Computed values

Formula	Space group	System	Method	Remark	Result
Ti3Pt	Pm-3n	Lu substituting for Pt, 1 in 8	r2SCAN+SOC	-	density of electronic states g(E) within roughly 0.4 eV on either side of the Fermi level 1.130 states/eV per atom
Mg6In2N	Fm-3m	(111) surface, 20.4 Å film	PET-MAD-S 1.6 (machine-learned potential)	-	specific surface energy 0.64 J m⁻²
orthorhombic Sc3Cu	Pnma, orthorhombic	(001) surface, 9.0 Å slab	HISS	doubtful: it includes the strain energy of another functional's geometry	specific surface energy 1.79 J m⁻²
Ni2CuZn5	I4/mmm	Pd substituting for Cu, 1 in 4	GGA-PBEsol	-	density of electronic states g(E) within roughly 0.4 eV on either side of the Fermi level 0.406 states/eV per atom
cubic TlAt	Fm-3m, cubic	(001) surface, 3.5 Å slab	r²SCAN	-	electron affinity χ 2.63 eV
Ti2Sn3S6Se4	P-1	N substituting for S (next to 1 Ti), 1 in 12	r2SCAN+D3(BJ)	-	a 3.586 Å; b 7.023 Å; cell parameter along the c axis 14.03 Å; mean shortest interatomic distance from the doping site 1.813 Å; relative change in volume per atom -1.333 %
L12 TaCo3	-	Sb on the Ta site, x_Sb = 25%	r²SCAN	-	a 3.612 Å; mean dopant–neighbour distance over the 12 closest atoms 2.576 Å; relative change in volume per atom 1.023 %
Y2Pt2In	P4/mbm	(100) surface, 11.5 Å film	GGA-PBEsol	-	specific surface energy 1.51 J m⁻²
Tl2HgBr4	C2/m	(001) surface, 7.7 Å film	HSEsol	-	electron affinity χ 3.00 eV
cubic BaIr2	P4_332, cubic	Si on the Ir site, on 1 of 16 sublattice sites	HSE	-	density of electronic states g(E) within roughly 0.4 eV on either side of the Fermi level 0.429 states/eV per atom
tetragonal Y4AgIn	P4/mmm, tetragonal	Pt on the Ag site, on 1 of 4 sublattice sites	MS-PBEl	doubtful: it includes the strain energy of another functional's geometry	substitutional energy -1.65 eV
Na5GaGe2	P21/m	-	HSE	-	calculated widest DOS gap near the Fermi level EF 0.394 eV; calculated E_gap (HOMO-LUMO) 0.394 eV
MgZnIn2Si2N6	P1	-	PET-MAD-S 1.6 (machine-learned potential)	-	polycrystalline transverse sound velocity 4.109 km/s; Debye temperature (elastic) 595.5 K
monoclinic Pt3SSe2Te3	Cm, monoclinic	nanosheet, 1-layer slab	PET-MAD-S 1.6 (machine-learned potential)	doubtful: it includes the strain energy of another functional's geometry	ΔEf -0.37 eV atom⁻¹
ordered Hf0.75Zr0.25Se0.25Te1.75	-	Bi on the Hf site (site 1 of 3) in a sheet, on 1 of 12 sublattice sites	r²SCAN	-	a 4.008 Å; b 13.88 Å; vertical distance between the top and bottom atoms 3.659 Å; mean dopant–neighbour distance over the 6 closest atoms 3.048 Å; relative change in area per atom 1.034 %
monoclinic Ru2Ir3Co2	C2/m, monoclinic	(100) surface, 8.7 Å slab	GGA-PBEsol	-	specific surface energy 2.86 J m⁻²